Computed values

crystal & system & theory & remark & height above the adsorbate-free surface's top heavy atom [Å] \\
\hline
clean C54-TiSi$_2$(001) & N atom (bonded to 2 C and Ta; N-C 1.43 to 1.45 Å, N-Ta 2.04 Å; one of 4 alike) of intact adsorbed Ta(NMe2)5, adsorbed at an areal density of 0.64/nm² & r²SCAN+rVV10 & the thin slab distorts; the surface is metastable, as it has a lower form; at best metastable, as a reacted form is lower & 3.7 \\
clean Cu(111) & Cl atom (bonded to Al, and to Cu of the surface; Cl-Al 2.20 Å, Cl-surface Cu 2.60 Å) of intact adsorbed Al2Cl6, adsorbed at an areal density of 1.14/nm² & r²SCAN+rVV10 & partly dissociated, with a bond stretched by over 18%; at best metastable, as a reacted form is lower & 2.6 \\
H/Ru(0001) (1 ML, fcc hollow) & C atom (in a molecule with no bond to the surface; bonded to N and 2 C; C-N 1.36 Å, C-C 1.40 to 1.41 Å) of intact adsorbed benzotriazole, adsorbed at an areal density of 0.99/nm² & r²SCAN+rVV10 & - & 3.7 \\
clean Al(111) & F atom (bonded to C; F-C 1.34 Å; one of 2 alike) of intact adsorbed hexafluorobutadiene, adsorbed at an areal density of 0.91/nm² & r²SCAN+rVV10 & at best metastable, as a reacted form is lower & 3.6 \\
($\bar{1}$11) face of monoclinic-phase HfO$_2$ hydroxylated to 2.3 terminal and 2.3 bridging OH nm⁻² with 2.3 coadsorbed H$_2$O nm⁻² & C atom (in C4F5; bonded to 2 C and F; C-C 1.35 to 1.43 Å, C-F 1.37 Å) of reacted hexafluorobutadiene (split into F (on Hf) and C4F5 (on O)), adsorbed at an areal density of 0.76/nm² & r²SCAN+rVV10 & other products may be lower & 1.8 \\
hydroxyl-covered anatase TiO$_2$(001) with a terminal OH density of 4.7 × 10¹⁴ cm⁻² & Cl atom (in Cl3Ti; bonded to Ti, and to Ti of the surface) of the adsorbed product of the step O-H* + TiCl4 → O-TiCl3* + HCl, adsorbed at an areal density of 0.78/nm² & r²SCAN+rVV10 & the real surface's full reconstruction is left out; the product may have lower forms & 0.9 \\